First-principles data

Q: What does r2SCAN give for tetragonal ZrInSn₂ [P4/mmm, No. 123]?
A: The density is 7.844 g/cm³, the mean distance to the nearest neighbour is 3.151 Å, the lattice constant a is 4.781 Å, the lattice constant c is 4.107 Å and the mean distance from the Sn site to its 12 nearest neighbours is 3.228 Å.

Q: What does PET-OMat-S (machine-learned potential) give for Al5P3Sb2 [R3m] (-3% biaxial strain in the (10-10) plane)?
A: The lowest optical phonon at the zone centre (negative if imaginary) is 31.51 cm⁻¹.

Q: What does EAM (force field) give for monoclinic Ti₂TaW₅ [C2/m, No. 12] (under biaxial strain of +4.5% in the (001) plane)?
A: The volume is 17.4 Å³ per atom.

Q: What does HSE06 give for rhombohedral B₅PAsSb₃ [R3m, No. 160] (under biaxial strain of -1.5% in the (10-10) plane)?
A: The lowest optical phonon at the zone centre (negative if imaginary) is 74.03 cm⁻¹.

Task: estimate the rSCAN result for Pt2SSe3 [Cm] (at 6 GPa).
Answer: density of states within about 0.2 eV of the Fermi level 0.181 states/eV per atom

Task: estimate the HSE06 result for trigonal In₂Al₂PAs₃ [P3m1, No. 156] (under biaxial strain of -1.2% in the (10-10) plane).
Answer: lowest optical phonon at the zone centre (negative if imaginary) 42.46 cm⁻¹

Task: estimate the PBEsol result for Sn2GeSi2 [R-3m] (+1.6% biaxial strain in the (0001) plane, other dimensions held).
Answer: calculated band gap 0.00 eV

Task: estimate the optB88-vdW result for monoclinic WO₂ [C2/c, No. 15].
Answer: density of states within about 0.2 eV of the Fermi level 0.357 states/eV per atom

Q: What does r2SCAN give for Cs2GeP2 [Ibam] (-3.6% biaxial strain in the (100) plane)?
A: The lowest optical phonon at the zone centre (negative if imaginary) is 41.76 cm⁻¹.

Q: What does optPBE-vdW give for L12 Pt3Cu [Pm-3m]?
A: The volume is 15.0 Å³ per atom.

Task: estimate the PBEsol result for Mg2Cu3S4Te [R3m] (+1.5% uniaxial strain along [0001]) (remark: without LO-TO splitting).
Answer: top optical phonon 397 cm⁻¹

Q: What does SCAN give for trigonal Pt₂S₃Te [P3m1, No. 156] (under biaxial strain of +3% in the (0001) plane)?
A: The density of states within about 0.2 eV of the Fermi level is 0.214 states/eV per atom.

Q: What does PBEsol give for hexagonal Sc₃Pb [P6₃/mmc, No. 194]?
A: The volume is 22.7 Å³ per atom.

Q: What does PET-MAD-S 1.6 (machine-learned potential) give for trigonal In₅AlAs₃Bi₃ [P3m1, No. 156]?
A: The bulk modulus is 45 GPa.

Q: What does LDA give for cubic VFeCoIn [F-43m, No. 216] (remark: not the ground state)?
A: The energy of formation is -0.03 eV per atom.

Q: What does vdW-DF2 give for orthorhombic Al₂InGaNSb₃ [Amm2, No. 38]?
A: The energy of formation is -0.19 eV per atom.

Task: estimate the HSE06 result for tetragonal Sc₂HfInC [P4/mmm, No. 123] (+1% strain applied along the [110] axis) (remark: without LO-TO splitting).
Answer: top optical phonon 552 cm⁻¹

Task: estimate the MACE-MPA-0 (machine-learned potential) result for rhombohedral LuZnAsO [R-3m, No. 166].
Answer: lowest optical phonon at the zone centre (negative if imaginary) 66.49 cm⁻¹

Task: estimate the vdW-DF-C09 result for Sr4La2AlInO2 [I4/mmm].
Answer: energy of formation -1.47 eV per atom

Task: estimate the PET-MAD-S 1.6 (machine-learned potential) result for orthorhombic HfSnO₄ [Cmmm, No. 65] (at 6 GPa).
Answer: volume 12.0 Å³ per atom

Task: estimate the r2SCAN result for hexagonal CuInSn [P6₃mc, No. 186] (same cell size and shape as AuInSn).
Answer: resistivity at 300 K 33.1 μΩ cm

Task: estimate the LDA result for HfZrTiN3 [P3m1] (remark: doubtful: it includes the strain energy of another functional's geometry).
Answer: energy of formation -2.15 eV per atom

Q: What does PBEsol give for monoclinic CdInGaSe₂Te₂ [C2, No. 5] (uniaxial strain ∥ [001]: +2.4%, transverse dimensions constant)?
A: The lowest optical phonon at the zone centre (negative if imaginary) is 48.38 cm⁻¹.

Task: estimate the PBEsol result for monoclinic Be₃Cd₂STe₄ [Cm, No. 8].
Answer: volume 24.4 Å³ per atom

Q: What does PBEsol give for W4MoC5 [Amm2]?
A: The bulk modulus is 401 GPa.

Task: estimate the HISS result for trigonal TiMoSSe₃ [P3m1, No. 156] (under biaxial strain of -0.8% in the (0001) plane) (remark: doubtful).
Answer: calculated band gap 0.32 eV

Q: What does PBEsol give for ilmenite-type ZnTiO₃?
A: The volume is 10.2 Å³ per atom.

Q: What does MACE-MPA-0 (machine-learned potential) give for Th4Si3GeSe4 [C2/m]?
A: The elastic Debye temperature is 291.1 K.

Task: estimate the PBEsol result for tetragonal Ba₂PtSe [P4/mmm, No. 123].
Answer: elastic constant C13 13.78 GPa, elastic constant C33 95.76 GPa, elastic constant C44 13.72 GPa, Poisson's ratio (Hill average) 0.281, longitudinal speed of sound in a polycrystal 3.192 km/s and transverse speed of sound in a polycrystal 1.763 km/s

Q: What does LDA give for trigonal In₄P₂AsSb [P3m1, No. 156]?
A: The lowest optical phonon at the zone centre (negative if imaginary) is 30.52 cm⁻¹.

Task: estimate the r2SCAN result for LaCo2GeSi [I4mm].
Answer: lattice constant a 3.980 Å, lattice constant c 10.42 Å, density 7.192 g/cm³ and mean distance to the nearest neighbour 2.456 Å

Q: What does MACE-MPA-0 (machine-learned potential) give for Sb2Al3N5 [I-4m2] (at 3 GPa)?
A: The volume is 13.2 Å³ per atom.